DFT results

Q: What does SCAN give for the (110) surface of TiPtSi [F-43m] (10.4 Å film) (remark: doubtful: it includes the strain energy of another functional's geometry)?
A: The specific surface energy is 2.37 J/m2.

Task: estimate the rev-vdW-DF2 result for ordered Ta0.5Nb0.5N(100) [Imm2] (thickness t = 4.4 Å) (remark: doubtful: it includes the strain energy of another functional's geometry).
Answer: specific surface energy 3.43 J/m2

Q: What does DFT (PBEsol) give for ordered CdSe0.5Te0.5(11-20) [P3m1] (thickness t = 4.4 Å)?
A: The specific surface energy is 0.23 J/m2.

Q: What does DFT-LDA give for KTlCl2(10-10) [P-3m1] (thickness t = 3.7 Å) (remark: doubtful: it includes the strain energy of another functional's geometry)?
A: The specific surface energy is 0.23 J/m2.

Task: estimate the PBE+D3(BJ) result for the (10-10) surface of wurtzite ZnO [P63mc] (8.5 Å film) (remark: doubtful: it includes the strain energy of another functional's geometry).
Answer: specific surface energy 1.11 J/m2

Task: estimate the DFT (PBEsol) result for a (001)-oriented surface of cassiterite (SnO2) (thickness t = 9.6 Å).
Answer: specific surface energy 1.96 J/m2

Q: What does MACE-MPA-0 (machine-learned potential) give for NbRu2Al(110) [P4/mmm] (thickness t = 4.4 Å)?
A: The specific surface energy is 2.06 J/m2.

Q: What does r2SCAN meta-GGA give for TaW(100) [Cmmm] (thickness t = 8.0 Å)?
A: The specific surface energy is 3.65 J/m2.

Q: What does PET-MAD-S 1.6 (machine-learned potential) give for ordered Cd0.8Hg0.2Te(100) [I-4] (thickness t = 10.3 Å)?
A: The specific surface energy is 0.47 J/m2.

Q: What does SevenNet-l3i5 (machine-learned potential) give for monoclinic CoGe(100) [C2/m] (thickness t = 5.7 Å)?
A: The specific surface energy is 1.58 J/m2.

Task: estimate the DFT-LDA result for the (10-10) surface of YAgPb [P-62m] (6.5 Å film) (remark: doubtful: it includes the strain energy of another functional's geometry).
Answer: specific surface energy 1.42 J/m2

Q: What does MACE-MPA-0 (machine-learned potential) give for MnFeNi(11-20) [P3m1] (thickness t = 3.6 Å)?
A: The specific surface energy is 2.26 J/m2.

Q: What does SevenNet-0 (machine-learned potential) give for Ti6CN5(100) [C2/m] (thickness t = 4.5 Å)?
A: The specific surface energy is 2.71 J/m2.

Q: What does DFT (PBE) give for the (001) surface of rock-salt ZrN [Fm-3m] (6.9 Å film)?
A: The specific surface energy is 1.39 J/m2.

Task: estimate the PBE+D3(BJ) result for In2BPSb2(11-20) [P3m1] (thickness t = 6.3 Å) (remark: doubtful: it includes the strain energy of another functional's geometry).
Answer: specific surface energy 0.47 J/m2

Task: estimate the PET-OMat-S (machine-learned potential) result for FeCoNi(100) [Imm2] (thickness t = 6.2 Å).
Answer: specific surface energy 2.38 J/m2

Q: What does DFT (PBEsol) give for CdZn2S2Se(100) [Imm2] (thickness t = 5.9 Å)?
A: The specific surface energy is 0.46 J/m2.

Task: estimate the DFT (PBE) result for B19′ NiTi(010) (thickness t = 11.9 Å) (remark: doubtful: it includes the strain energy of another functional's geometry).
Answer: specific surface energy 2.17 J/m2

Task: estimate the PET-OMat-S (machine-learned potential) result for the (11-20) surface of In2GaN3 [P3m1] (5.1 Å film).
Answer: specific surface energy 1.32 J/m2

Q: What does DFT-LDA give for a (110)-oriented surface of sphalerite (ZnS) (thickness t = 11.4 Å) (remark: doubtful: it includes the strain energy of another functional's geometry)?
A: The specific surface energy is 0.64 J/m2.

Q: What does LAK give for BaGeO3(001) [P212121] (thickness t = 19.3 Å) (remark: doubtful: it includes the strain energy of another functional's geometry)?
A: The specific surface energy is 0.47 J/m2.

Task: estimate the DFT (PBEsol) result for NiNbO4(001) [P2/c] (thickness t = 9.9 Å).
Answer: specific surface energy 1.09 J/m2

Q: What does revPBE give for the (100) surface of ZrVP [Pnma] (9.8 Å film) (remark: doubtful: it includes the strain energy of another functional's geometry)?
A: The specific surface energy is 2.27 J/m2.

Task: estimate the PBE+D3(BJ) result for Cd2ZnSe3(100) [I-4m2] (thickness t = 4.3 Å) (remark: doubtful: it includes the strain energy of another functional's geometry).
Answer: specific surface energy 0.45 J/m2

Q: What does DFT (PBEsol) give for BN(110) [F-43m] (thickness t = 7.7 Å) (remark: doubtful: it includes the strain energy of another functional's geometry)?
A: The specific surface energy is 3.12 J/m2.

Task: estimate the DFT (PBE) result for ordered Zr0.5Ti0.5Si2(110) [F222] (thickness t = 6.4 Å) (remark: doubtful: it includes the strain energy of another functional's geometry).
Answer: specific surface energy 2.02 J/m2

Task: estimate the DFT (PBE) result for ordered Zr0.5Ti0.5Si(100) [Pmn21] (thickness t = 5.6 Å) (remark: doubtful: it includes the strain energy of another functional's geometry).
Answer: specific surface energy 1.81 J/m2

Q: What does DFT (PBEsol) give for FeAlF5(100) [Immm] (thickness t = 3.6 Å)?
A: The specific surface energy is 0.48 J/m2.

Task: estimate the r2SCAN meta-GGA result for the (110) surface of LiBeIrCu [F-43m] (5.9 Å film) (remark: doubtful: it includes the strain energy of another functional's geometry).
Answer: specific surface energy 1.52 J/m2

Task: estimate the PET-OMAD-S+D3(BJ) (machine-learned potential) result for zinc-blende HgSe(110) (thickness t = 8.7 Å).
Answer: specific surface energy 0.39 J/m2

Q: What does DFT (PBEsol) give for Li2Pt(11-20) [P6/mmm] (thickness t = 6.3 Å)?
A: The specific surface energy is 1.07 J/m2.

Q: What does DFT (PBEsol) give for hexagonal close-packed Os(10-10) (thickness t = 7.1 Å)?
A: The specific surface energy is 3.81 J/m2.